DFT results

hcp Fe [P63/mmc], -0.75% (11-20) biaxial strain | PBEsol+DMFT | maximum PM-phase persistent d-shell moment 0.329 μB | largest instantaneous d-shell magnetic moment 1.846 μB | quasiparticle mass enhancement factor m*/m_b 1.534
Hf-Mo compound HfMo [Cmme] | PBEsol+DMFT | maximum PM-phase persistent d-shell moment 0.082 μB | largest instantaneous d-shell magnetic moment 1.764 μB | quasiparticle mass enhancement factor m*/m_b 1.046
magnesium iron nickel carbide MgFeNi2C [P4/mmm], uniaxially strained by -0.5% along [100] | PBEsol+DMFT | maximum PM-phase persistent d-shell moment 0.798 μB | largest instantaneous d-shell magnetic moment 1.834 μB | quasiparticle mass enhancement factor m*/m_b 1.967
HfNbInC [P-3m1] | PBEsol+DMFT | maximum PM-phase persistent d-shell moment 0.069 μB | largest instantaneous d-shell magnetic moment 1.703 μB | quasiparticle mass enhancement factor m*/m_b 1.051
delta-Ni2Al3 [P-3m1] | PBEsol+DMFT | maximum PM-phase persistent d-shell moment 0.027 μB | largest instantaneous d-shell magnetic moment 0.939 μB | quasiparticle mass enhancement factor m*/m_b 1.099
TiTa3 [Cmcm] | PBEsol+DMFT | maximum PM-phase persistent d-shell moment 0.255 μB | largest instantaneous d-shell magnetic moment 1.624 μB | quasiparticle mass enhancement factor m*/m_b 1.072
tetragonal Fe2B [I4/mcm] | PBEsol+DMFT | maximum PM-phase persistent d-shell moment 1.053 μB | largest instantaneous d-shell magnetic moment 2.019 μB | quasiparticle mass enhancement factor m*/m_b 2.420
Pt-Ni compound PtNi4 [I4/m] | PBEsol+DMFT | maximum PM-phase persistent d-shell moment 0.329 μB | largest instantaneous d-shell magnetic moment 1.052 μB | quasiparticle mass enhancement factor m*/m_b 2.070
HfZr2TiO8 [Pm], +2% biaxial strain in the (001) plane | PBEsol+DMFT | maximum PM-phase persistent d-shell moment 0.000 μB | largest instantaneous d-shell magnetic moment 1.177 μB
niobium cobalt silicide NbCoSi [F-43m] | PBEsol+DMFT | maximum PM-phase persistent d-shell moment 0.044 μB | largest instantaneous d-shell magnetic moment 1.716 μB
Cd4Co [I4/m], +0.75% biaxial strain in the (001) plane | PBEsol+DMFT | maximum PM-phase persistent d-shell moment 0.426 μB | largest instantaneous d-shell magnetic moment 1.388 μB | quasiparticle mass enhancement factor m*/m_b 1.652
TiV2Mn3 [P4/mmm] | PBEsol+DMFT | maximum PM-phase persistent d-shell moment 0.348 μB | largest instantaneous d-shell magnetic moment 2.054 μB | quasiparticle mass enhancement factor m*/m_b 1.439
indium cadmium vanadium bromide InCdVBr6 [P312] | PBEsol+DMFT | maximum PM-phase persistent d-shell moment 3.018 μB | largest instantaneous d-shell magnetic moment 3.156 μB
cobalt nitride Co8N [Fm-3m], +1.5% shear, axes [001] and [110] | PBEsol+DMFT | maximum PM-phase persistent d-shell moment 1.289 μB | largest instantaneous d-shell magnetic moment 1.780 μB | quasiparticle mass enhancement factor m*/m_b 2.555
tantalum manganese chromium sulfide TaMnCrS6 [Cm] | PBEsol+DMFT | maximum PM-phase persistent d-shell moment 3.013 μB | largest instantaneous d-shell magnetic moment 3.263 μB
Y-Ni-In compound YNi2In4 [I4/mmm] | PBEsol+DMFT | maximum PM-phase persistent d-shell moment 0.102 μB | largest instantaneous d-shell magnetic moment 0.983 μB | quasiparticle mass enhancement factor m*/m_b 1.250